First-principles data

LiPtGa2 intermetallic (space group No. 225) was studied in PET-OMAD-S (machine-learned potential), where its bulk modulus equals 111 GPa.

1T-HfSe2 (space group P-3m1) was studied in rev-vdW-DF2, where its bulk modulus equals 35 GPa.

Within PET-MAD-S 1.6 (machine-learned potential), fluorite-type nickel disilicide is found to have a bulk modulus of 167 GPa.

gallium aluminum arsenide (Ga2AlAs3) (space group No. 119) was studied in PBEsol, where its bulk modulus equals 70 GPa.

Within SevenNet-l3i5 (machine-learned potential), BeCu3O4 (space group P3m1) is found to have a bulk modulus of 152 GPa.

Pb4CGe3 (space group No. 38) was studied in PET-OMat-S (machine-learned potential), where its bulk modulus equals 42 GPa.

Within EAM (force field), Fe5Pt2Ni4Ag (space group Pmm2) is found to have a bulk modulus of 137 GPa.

In3PSb2 (space group No. 156) was studied in PET-OMat-S (machine-learned potential), where its bulk modulus equals 41 GPa.

Within PET-OMat-S (machine-learned potential), ZrTiSiN (space group R3m) is found to have a bulk modulus of 154 GPa.

Within PET-OMat-S (machine-learned potential), Cd2Hg2S3Te (space group P3m1) is found to have a bulk modulus of 44 GPa.

CoNi3Cu2Sn6 intermetallic (space group No. 164) was studied in MACE-MPA-0 (machine-learned potential), where its bulk modulus equals 94 GPa.

Ca3Ag3P2Bi (space group No. 174) was studied in PBEsol, where its bulk modulus equals 71 GPa.

lead bismuth sulfide (PbBi6S10) (space group No. 166) was studied in PET-OMat-S+D3(BJ) (machine-learned potential), where its bulk modulus equals 38 GPa.

B2SbAs (space group No. 115) (cell parameters taken from B2SbP) was studied in PBEsol, where its bulk modulus equals 167 GPa.

Within PBE, CuPt-ordered In0.5Ga0.5Sb is found to have a bulk modulus of 40 GPa.

Within SevenNet-l3i5 (machine-learned potential), silver magnesium gallium sulfide (AgMg2GaS4) (space group No. 31) is found to have a bulk modulus of 56 GPa.